Calculated properties

| Crystal | Symmetry | Theory | K_0 [GPa] |
|---|---|---|---|
| monoclinic Cd3TeS2 | Cc, no. 9 | r2SCAN+rVV10 | 55 |
| HgZnSe2 | R3m | r2SCAN+rVV10 | 59 |